Computed values

reaction Rh(CH2CHCH2)(CO)2* → Rh(CH2CCH2)(CO)2* + H* on Si-terminated MnP-type RhSi(011) (axes b < a < c) precovered with 7.6 Cl per nm², A = 1.58 nm² | harmonic transition-state theory on r2SCAN+rVV10//rev-vdW-DF2 (remark: the same calculation in rev-vdW-DF2 missed its lab check on clean surfaces' barriers; the layer rearranges into a higher form than its reference, and a lower one may exist; the barrier may be too low, as DFT didn't follow the whole path; may be too fast, as any rise to the separated fragments isn't counted) | log10 of the forward rate constant in s⁻¹ (200 °C): 4.3 | log10 of the forward rate constant in s⁻¹ (300 °C): 6.1 | log10 of the forward rate constant in s⁻¹ (400 °C): 7.4 | log10 of the reaction probability per collision from the gas (300 °C, if the layer doesn't block it): -2.4